Formula; Space group; Case; Theory; Remark; ΔE_sub [eV]
intermetallic Zr₆RhAl₂; P-62m, #189; silicon replacing aluminum (Si_Al), 1/6 substitution; DFT (PBEsol); -; -1.03
RbK2Mn2F7; I4/mmm; Ga substituting for Mn, 1 in 4; DFT (r2SCAN); "not the ground state; doubtful"; 2.47
intermetallic Fe₆Co₃Pt₄Ni₃; Cmmm, #65; aluminum replacing iron (Al_Fe) (next to 2 Co, 4 Fe, 2 Ni and 4 Pt), 1/12 substitution; SOGGA11; doubtful: it includes the strain energy of another functional's geometry; -1.31
Au3Ag12Cu; P4/mmm; Ni substituting for Au (site 1 of 2), 1 in 6; DFT (r2SCAN); -; 1.20